Simulation summary

1. Ag₄Hg₂OSSn₂Te₆ (Cm): r²SCAN average volume per atom 30.6 Å³/atom
2. Al₈As₃PSb₄ (Pm), substitutional Zn impurity at the Al site (site 7 of 8), 1 in 16: r²SCAN (remark: doubtful) substitution energy E_sub 0.63 eV